DFT results

Ni₄N in Pm-3m, No. 221 (-0.5% (110) biaxial strain) was studied in DFT (PBE), where its D(E) averaged from about 0.2 eV below to about 0.2 eV above EF equals 1.575 states/eV per atom, its spin polarisation near the Fermi level equals -60.92 %, its largest local spin magnetic moment μ_spin equals 0.708 μ_B, its energy relative to the unstrained structure equals 0.359 meV atom⁻¹ and its ⟨σ∥⟩ (tension positive) equals -1.152 GPa. RuCoSi₄ in P4/mmm, No. 123 was studied in DFT (PBEsol), where its D(E) averaged from about 0.2 eV below to about 0.2 eV above EF equals 0.441 states/eV per atom. Within vdW-DF-cx, Cu₄PtNi₂Al in R-3m, No. 166 (at 6 GPa) is found to have a D(E) averaged from about 0.2 eV below to about 0.2 eV above EF of 0.493 states/eV per atom. Within r2SCAN meta-GGA, ordered Hf₀.₂Ti₀.₈N in I4/m, No. 87 (lattice parameters set to HfZr₄N₅ values) is found to have a D(E) averaged from about 0.2 eV below to about 0.2 eV above EF of 0.561 states/eV per atom. Within r2SCAN meta-GGA, TiNiSi₄ in Amm2, No. 38 (remark: doubtful: the average over energy may be far from the value at the Fermi level itself, and can even change the other way) is found to have a D(E) averaged from about 0.2 eV below to about 0.2 eV above EF of 0.509 states/eV per atom. Within vdW-DF-cx, HfPd₂Te₄Se₂ in P3m1, No. 156 (-1.6% (0001) biaxial strain) is found to have a D(E) averaged from about 0.2 eV below to about 0.2 eV above EF of 0.494 states/eV per atom. cubic Laves phase ZrMn₂ (spin-restricted) was studied in r2SCAN meta-GGA, where its D(E) averaged from about 0.2 eV below to about 0.2 eV above EF equals 1.667 states/eV per atom. WO₂ in P4₂/mnm, No. 136 (lattice parameters set to GeO₂ values) was studied in r2SCAN meta-GGA, where its D(E) averaged from about 0.2 eV below to about 0.2 eV above EF equals 0.489 states/eV per atom. Within DFT-LDA, VMoS₅ in I4mm, No. 107 is found to have a D(E) averaged from about 0.2 eV below to about 0.2 eV above EF of 0.669 states/eV per atom. Within PBE+SOC, rock-salt InP in Fm-3m (on the lattice of InAs) is found to have a D(E) averaged from about 0.2 eV below to about 0.2 eV above EF of 0.614 states/eV per atom and a mean Fermi velocity ⟨vF⟩ of 6.665 10⁵ m/s. WNi₃GeSi₃ in Pm, No. 6 was studied in r2SCAN meta-GGA, where its D(E) averaged from about 0.2 eV below to about 0.2 eV above EF equals 0.407 states/eV per atom. Within GFN1-xTB (tight binding), NbWSe4 in P-6m2 (-1.5% uniaxial strain along [1-100]) (remark: doubtful: it relaxed to a cell whose proportions differ from the given one's by over 8%) is found to have a D(E) averaged from about 0.2 eV below to about 0.2 eV above EF of 0.769 states/eV per atom, an energy relative to the unstrained structure of 1.398 meV atom⁻¹ and an applied uniaxial stress (σ > 0 for tension) of -1.705 GPa. Sr2TaSnO6 in P4/mmm (at 2.5 GPa) was studied in DFT (PBE), where its D(E) averaged from about 0.2 eV below to about 0.2 eV above EF equals 0.147 states/eV per atom. CuAlO₂ in P4mm, No. 99 was studied in DFT (PBE) (remark: doubtful), where its D(E) averaged from about 0.2 eV below to about 0.2 eV above EF equals 0.284 states/eV per atom. Ir₄SiPd in P-6m2, No. 187 was studied in r2SCAN meta-GGA, where its D(E) averaged from about 0.2 eV below to about 0.2 eV above EF equals 0.771 states/eV per atom. NbSnS₄ in C2/m, No. 12 was studied in rev-vdW-DF2, where its D(E) averaged from about 0.2 eV below to about 0.2 eV above EF equals 0.415 states/eV per atom. Within MS2, TaVC₂ in P-6m2, No. 187 (uniaxial strain ∥ [0001]: +2%, transverse dimensions constant) is found to have a D(E) averaged from about 0.2 eV below to about 0.2 eV above EF of 0.498 states/eV per atom. Sb₂S₂Te in I4/mmm, No. 139 (lattice parameters set to In₂S₂Te values) was studied in LAK (remark: doubtful), where its D(E) averaged from about 0.2 eV below to about 0.2 eV above EF equals 0.151 states/eV per atom. Tl₃Al in P-6m2, No. 187 (at 0.5 GPa) was studied in DFT (PBE) (remark: doubtful), where its D(E) averaged from about 0.2 eV below to about 0.2 eV above EF equals 0.340 states/eV per atom. Within rSCAN, RbLaIrO₄ in I4mm, No. 107 is found to have a D(E) averaged from about 0.2 eV below to about 0.2 eV above EF of 0.583 states/eV per atom. Within DFT (PBEsol), Mg₂GeZnS₄ in P4mm, No. 99 (+4.5% shear deformation between [100] and [001]) is found to have a D(E) averaged from about 0.2 eV below to about 0.2 eV above EF of 0.051 states/eV per atom, an energy relative to the unstrained structure of 4.742 meV atom⁻¹ and a shear stress component of 1.937 GPa. InWO3 in Pm-3m (+0.75% uniaxial strain along [001]) was studied in LAK (remark: doubtful), where its D(E) averaged from about 0.2 eV below to about 0.2 eV above EF equals 0.236 states/eV per atom. ordered W₀.₅Mo₀.₅ in Cmmm, No. 65 (uniaxial strain ∥ [001]: +1.6%, transverse dimensions constant) was studied in LDA (VWN), where its D(E) averaged from about 0.2 eV below to about 0.2 eV above EF equals 0.570 states/eV per atom and its mean Fermi velocity ⟨vF⟩ equals 7.525 10⁵ m/s. B2 CoFe in Pm-3m was studied in DFT (PBEsol), where its D(E) averaged from about 0.2 eV below to about 0.2 eV above EF equals 0.704 states/eV per atom, its mean Fermi velocity ⟨vF⟩ equals 3.906 10⁵ m/s, its spin polarisation near the Fermi level equals -54.82 % and its largest local spin magnetic moment μ_spin equals 2.801 μ_B. In experiments on CoFe (Pm-3m), the ordered moment is 2.9 μB (for Fe, ordered alloy, neutron diffraction and magnetometer).